Computed values

Q: What does r2SCAN+rVV10 give for a randomly mixed alloy of Ti0.103Zr0.897S2 (space group P-3m1)?
A: The cell volume per atom is 22 Å^3/atom.

Task: estimate the r2SCAN+rVV10 with HSE06 band edges result for N on S's site in MgGa2Se2S2 (space group R-3m) (remark: further charges may be stable).
Answer: (0/-) level relative to the valence band maximum 0.72 eV and (0/-) level's depth below the conduction band minimum 1.66 eV